formula  symmetry  system  method  result
trigonal Mg₃Si₂Se₆  P-31c  (10-11) slab  r2SCAN+rVV10  surface energy 0.8 J/m2
rhombohedral zinc tungsten oxide (Zn₃W₃O₈)  R-3m  -  DFT-r2SCAN  net magnetic moment μ 0.0 μB/atom
tetragonal lanthanum iridium silicide (LaIrSi₃)  I4mm  -  DFT-r2SCAN  bulk modulus B 130 GPa
Co5Ni  P-62m  -  DFT-r2SCAN  theoretical E_gap 0.0 eV
BaLaSc6Au8Ge8  P3  -  DFT-r2SCAN  net magnetic moment μ 0.0 μB/atom
orthorhombic lithium thallium zinc oxide (LiTlZn₂O₄)  Pmn2₁  -  r2SCAN+rVV10  net magnetic moment μ 0.0 μB/atom
monoclinic SrBe(PO₄)(OH)  P2₁/c  -  DFT-HSE06  cell volume per atom 11 Å³ per atom
tetragonal rubidium magnesium zinc fluoride (Rb₂MgZnF₆)  P4/mmm  -  DD-r2SCANH with spin-orbit coupling  theoretical E_gap 10.7 eV